First-principles data

formula, space group, case, method, remark, result
amorphous InGaZnO_x (In/Ga/Zn molar ratio 2/1/1), -, "O atom (bonded to 1 In, 1 Ga and 1 Zn; to 2 In, 1 Ga and 1 Zn without the defect; 3.01 Å from the defect) at an O vacancy (charge +2; the missing O was bonded to 2 In and 1 Ga; nearest metals In at 2.2 Å, Ga at 2.7 Å, Zn at 2.7 Å, In at 2.7 Å and Zn at 3.0 Å)", r2SCAN, "not checked against measurements; a learned potential made the glass; without the cell's charged background, about 0.2 eV higher per unit of positive charge; with the core hole its sign may differ", "initial-state chemical shift of the O 1s binding energy from its mean in the defect-free film 0.89 eV; O 1s binding energy shift without final-state effects, relative to the same atom in the absence of the defect 0.34 eV"
4H-silicon carbide, P6_3mc, "point defect H_i, net spin moment: 1 μB for charge 0, 0 μB for charge -1, metastable defect configuration for charge -1", DD-r2SCAN, "one charge is never the lowest (negative U); such barriers missed their lab check, and real ones can be far lower", "classical activation energy for electron capture at charge 0, from the CC diagram 0.87 eV; activation barrier for capture of an electron at charge 0, Marcus model 0.77 eV; Marcus barrier for hole capture in charge state -1 0.16 eV"
interstitial H in a non-crystalline In-Ga-Zn mixed oxide (In:Ga:Zn = 1:2:1 by moles of metal), -, 171-atom model no. 6, r2SCAN, a learned potential made the glass; not checked against measurements; the RPA puts such levels lower in energy, "position of the (+1/-1) defect level below the bottom of the conduction band (energetically most favourable site for each charge, hydride centres only at -1) -0.92 eV; trap depth below EC of the (+1/-1) level, with the energetically preferred site taken for each charge -0.65 eV"
tetragonal (P42/nmc) ZrO2 with Sr on 3.12% of the cation sites and compensating vacancies on 1.56% of the O sites, -, "stress-free, one quasi-random Zr31SrO63 cell", r2SCAN, the same calculation in r2SCAN+rVV10 missed its lab check, ΔE vs. Pca2_1 22.3 meV per formula unit
an O vacancy with added H near the interface of amorphous Al2O3 on amorphous InGaZn4O7, -, 0.4 Å into the amorphous Al2O3 from interface 2, HSE06, one site in one model; the passivant doesn't stay bonded at the defect, "net spin magnetic moment in charge state +1 0.00 μ_B; shortest bond length of the H atom, to O, charge state +1 0.968 Å; q_IAO(H), charge state +1 0.38 e"
GaN (P63mc) with Si on 6.25% of the N sites (2.7×10²¹ cm⁻³), -, "periodic array of neutral dopants, at the undoped r2SCAN lattice, no spin-orbit coupling", HSE06 on r2SCAN geometries, not checked against measurements; the valence band edge is ill-defined, theoretical mean energy of the third-lowest minority-spin impurity band in the gap (above the valence band edge) 2.11 eV; theoretical bottom of the third-lowest minority-spin impurity band in the gap (above the valence band edge) 1.23 eV; theoretical top of the third-lowest minority-spin impurity band in the gap (above the valence band edge) 2.78 eV; filling of the third-lowest minority-spin impurity band in the gap 22 %; share on Si of the third-lowest minority-spin impurity band in the gap 27 %; share on Si's neighbors of the third-lowest minority-spin impurity band in the gap 34 %
iPrOH adsorbed on amorphous HfO2 with 6.7 OH per nm², -, "not dissociated, surface concentration 0.84E14 cm-2", r2SCAN+rVV10, "one small patch, and a learned potential made the glass", "E_def,surf 0.18 eV; deformation energy of the adsorbate 0.03 eV; interaction energy (E_int) of the distorted fragments, adsorbate and surface -1.46 eV; nonlocal vdW term of the adsorption energy -0.45 eV"
gaseous SnMe3(OMe), -, name: methoxotrimethyltin, ωB97M-V//ωB97X-D3(BJ), -, energy of the relaxed cation relative to the cation at the neutral geometry -0.54 eV
Nb(110) with 3.3 F/nm² on the terrace, -, "etch step *NbF3 + *F → NbF4(g) (the Nb is an adatom, and takes F from the terrace), 1.23 nm² surface cell", r2SCAN+rVV10, not checked against measurements; a higher saddle may lie on the way; the initial surface has a lower form, activation energy 0.45 eV
TaCr2, Fd-3m, r2SCAN structure, LAK + Boltzmann transport with a constant mean free path, the same calculation in r2SCAN missed its lab check, low-field Hall coefficient R0 at T = 295 K 0.777 ×10⁻¹⁰ m³/C
Mo(C6H6)(CO)3 adsorbed on the Mo(110) surface precovered with 11.4 × 10^14 O atoms/cm², -, surface cell area 1.75 nm², rev-vdW-DF2, "this method missed its lab check on clean surfaces; the layer rearranges into a higher form than its reference, and a lower one may exist; it may split as it lands; the layer has a lower arrangement that the search missed", coverage-induced change in adsorption energy from the clean surface (positive if weaker) 3.38 eV
an isolated pair of neutral Mg and Te atoms, -, "lowest electronic state found, relative to the separate atoms", scalar-relativistic LDA, not checked against measurements; the basis may hold a barely bound electron too tightly, interaction energy at a separation of 0.4 Å 2221.6 eV